O at the coincidence interface of Rh(111) with O-terminated α-quartz SiO2(0001), minimum-energy interstitial site, 1 solute atom/0.81 nm², supercell matching 13:4 surface cells, rotation θ = 13.9°, ε(SiO$_{2}$) = -1.5%, -1.5% by r²SCAN (remark: not checked against measurements; an idealized interface, with no sites tried inside the SiO2) -> segregation energy from an interstitial site in bulk Rh (negative if bound) -2.04 eV
β-Si$_{3}$N$_{4}$(0001) with mixed NH$_{2}$ (6.0 per nm²) and NH (6.0 per nm²) termination, reaction N-H* + AlEt3 → N-AlEt2* + C2H6 (first ligand exchange), slab model with a 1.50 nm² lateral cell by ωB97M-V//r²SCAN+rVV10 (remark: not checked against measurements) -> adsorption energy before reaction (negative if bound) -1.63 eV, reaction energy (from the separated reactants to the separated products) -1.37 eV, reaction energy (from the separated reactants to the separated products, at the best site found) -2.10 eV, reaction energy (from the separated reactants to the adsorbed products, before desorption) -1.72 eV, desorption energy of the gaseous product 0.35 eV
zinc-blende GaAs in F-43m, interstitial B, in the growth that favours it most, with chemical potentials relative to the elements of -0.09 eV for B by r²SCAN with HSE06 band edges (remark: a lower state may be missing; not checked against measurements) -> formation energy with Fermi level at valence band top (charge -3) 9.10 eV, formation energy with Fermi level in mid gap 4.15 eV
gaseous FeCl(CO), name: carbonylchloroiron by ωB97M-V//ωB97X-D3(BJ) (remark: spin-contaminated) -> change in the anion's energy on relaxing from the neutral's geometry -0.19 eV